First-principles data

rVV10 gives Mo2Se6Ti (space group P3m1, no. 156) a density of states within about 0.4 eV of the Fermi level of 0.248 states/eV per atom.

DFT (PBEsol) predicts that the (1 1 0) surface of MoPt4W (space group P4/mmm, no. 123) (t_film = 3.9 Å) has a calculated band gap of 0.00 eV.

TPSS gives GeSi3Sn6 (space group R3m, no. 160) (remark: doubtful) a density of states within about 0.4 eV of the Fermi level of 0.141 states/eV per atom.

r2SCAN meta-GGA predicts that BC3Ga4Zr8 (space group R-3m, no. 166) has a volume of 17.1 Å³ per atom.

MACE-MPA-0 (machine-learned potential) predicts that C7Ta6V (space group R-3m, no. 166) has a formation energy of -0.60 eV per atom.

r2SCAN meta-GGA gives the (11-20) surface of Co3Ir2Rh (space group P3m1, no. 156) (t_film = 5.3 Å) (remark: doubtful) a surface energy of 2.59 J/m².

PET-MAD-S 1.6 (machine-learned potential) gives Rb2WClI2Br3 (space group Fmm2) (remark: doubtful: the cell and its end members may not have kept one structure) an energy of mixing from Rb2WClBr5 and Rb2WClI5 in the I4mm structure of 2.409 meV/atom.

r2SCAN meta-GGA predicts that a neutral Si-on-C antisite (site 2 of 2) in Ge2Si3C3 (space group Amm2) (32-atom cell, from the pure elements) (remark: doubtful: it includes the strain energy of another functional's geometry) has a formation energy of 0.76 eV.

DFT (PBEsol) gives InScZr4 (space group Cmmm, no. 65) a volume of 22.0 Å³ per atom.

HSE06 hybrid DFT predicts that a neutral nitrogen vacancy (site 2 of 4) in N7Sc4Y3 (space group Immm, no. 71) (periodic cell with 28 atoms) has a calculated widest gap near the Fermi level of 1.022 eV and a calculated gap between filled and empty levels of 0.000 eV.

r2SCAN meta-GGA predicts that Mo2S2SeTe (space group Pm, no. 6) has a hole mass (harmonic mean over directions) of 1.065 m_e.

DFT-LDA predicts that Pt4Rh (space group R-3m, no. 166) (remark: doubtful: it includes the strain energy of another functional's geometry) has a formation energy of 0.02 eV per atom.